Calculated properties

formula, space group, case, theory, electronic density of states near the Fermi level (within about 0.4 eV) [states/eV per atom]
S3Se2TeZr3, "P3m1, No. 156", "P_Se center (site 2 of 2), dopant: P, 7.14%", optB88-vdW, 0.173
AlRhRuTi, "F-43m, No. 216", -, DFT-r2SCAN, 0.120
InLa2Pd3Si4, "P-4m2, No. 115", "neutral In_Si center (site 2 of 3), 30-site supercell", r²SCAN+SOC, 0.333
Sr3Ag8In3, C2/m, "neutral Ag vacancy (6-fold site), 28-atom cell", DFT-PBEsol, 0.457